Simulation summary

Within r²SCAN on HSE06 geometries, Hf on Al's site next to Zr on Al's site in alpha-Al2O3 [R-3c] (charge -1, spin 1/2, about C1 symmetry, nucleus: Al with 6 O at 1.82 to 1.99 Å, 3.23 Å from the atom with the most spin) is found to have an e²qQ/h of ²⁷Al of -4.25 MHz and a Voronoi spin population of the atom of 0.006 electrons.
Within HSE06 hybrid DFT, Sr and Sn co-doped wurtzite GaN (8.33% and 8.33% of cation sites, respectively) (fully relaxed, single Ga40Sr4Sn4N48 SQS) (remark: the same calculation in r2SCAN+rVV10 missed its lab check) is found to have an in-plane optical dielectric constant (perpendicular to c) of 5.39 and a high-frequency dielectric constant parallel to the c axis of 5.53.
Within B3LYP-D4/C-PCM, the second transition state in the aqueous cleavage of the Si-H bond of Si(SiH3)2F-H (a cluster model of silicon) by NH2O⁻ (3 further explicit waters, etchant at 1 mol/L, associative path; at this point: Si-O forms) is found to have an internuclear distance of the scissile Si–H bond to the leaving group of 1.525 Å, an imaginary frequency magnitude of 87 cm-1, a Si-O distance (forming bond) of 2.686 Å and a forming bond–leaving group bond angle of 71 degrees.
Within PBEsol on rescaled r²SCAN geometries, an isolated 1.78 nm thick (110) slab of zirconium(III) nitride (ZrN) [Fm-3m, cubic] (number of atomic layers: 11, T: 300 K, transport axis: [1-10]) (remark: not checked against measurements) is found to have a ballistic electrical conductance per unit transverse length of 20.4 G₀/nm, a conductance per unit cross-section in the ballistic limit of 0.893 ×10¹⁵ S/m², a specific ballistic conductance (G/A) divided by its bulk value of 0.780, a CRTA conductivity divided by the bulk value at identical τ of 0.495 and a majority-spin fraction of the ballistic conductance of 51 %.